Simulation summary

LDA+U run on Ba₅Co₅O₁₄ in #164, oxygen-site sulfur (S_O) (site 1 of 3), 1 of 14 replaced finished: net spin moment of the cell = 11 μB, largest spin moment on one atom = 2.958 μB
PBEsol+D3 run on Ga₅AlNP₅ in #6, neutral missing phosphorus atom (v_P) (site 5 of 5), 24-atom host supercell (remark: doubtful) finished: net spin moment of the cell = 0.202 μB, largest spin moment on one atom = 0.038 μB
r2SCAN meta-GGA run on AgCoF₄ in #65, cobalt-site iridium (Ir_Co), 1 of 4 replaced (remark: not the ground state) finished: net spin moment of the cell = 12 μB, largest spin moment on one atom = 3.053 μB
DFT-LDA run on CoNiGe in #26, neutral nickel-on-germanium antisite (Ni_Ge) (next to 3 Co and 7 Ni), 24-atom host supercell (remark: doubtful: the smearing may have much effect on the result) finished: net spin moment of the cell = 0.004 μB, largest spin moment on one atom = 0.001 μB
DFT (PBEsol) run on cubic boron arsenide, boron-site platinum (Pt_B), 1 of 27 replaced (remark: doubtful) finished: net spin moment of the cell = 0.091 μB, largest spin moment on one atom = 0.015 μB
AM05 run on Al6P2As3Sb in P3m1, neutral Al vacancy (site 5 of 6), 48-atom cell (remark: doubtful: the moment doesn't fit the electron count, so bands are partly filled on this k-mesh) finished: net spin moment of the cell = 0.785 μB, largest spin moment on one atom = 0.226 μB
DFT-LDA run on Zn3Al2Se6 in R3, In substituting for Zn, 16.7% In (remark: doubtful) finished: net spin moment of the cell = 0.004 μB, largest spin moment on one atom = 0.001 μB
r2SCANh run on Cd₃HgZn₂Te₆ in #156, tellurium-site arsenic (As_Te) (site 6 of 6), with 4.17% arsenic (remark: doubtful) finished: net spin moment of the cell = 0.000 μB, largest spin moment on one atom = 0.000 μB
DFT (PBEsol) run on ScBi₂SbSe₆, selenium-site arsenic (As_Se) (site 2 of 6) in a sheet, 1 of 24 replaced (remark: doubtful) finished: net spin moment of the cell = 0.324 μB, largest spin moment on one atom = 0.041 μB
r2SCAN meta-GGA run on FrLuO2 in P63/mmc, neutral Lu vacancy, 32-atom cell (remark: doubtful: the cell's symmetry or starting geometry may have kept it from a lower structure) finished: net spin moment of the cell = 2.983 μB, largest spin moment on one atom = 0.399 μB
DFT (PBEsol) run on ScAg₃As₂O₇N in #8, two solute atoms far from each other finished: net spin moment of the cell = 1.996 μB, largest spin moment on one atom = 0.455 μB
EV93 run on LiCoSO4F in P-1, neutral F vacancy, 32-atom cell finished: net spin moment of the cell = 11 μB, largest spin moment on one atom = 2.631 μB